DFT results

Formula	Space group	Theory	Remark	MAE (positive for easy axis) [meV per atom]	MAE density (easy axis if positive) [MJ/m³]
Co2 Cu1 Pd2	I4mm	PBEsol	doubtful	-0.082	-1.065
Al3 Cr4 Hf1	P4/mmm	PBEsol	doubtful	0.124	1.385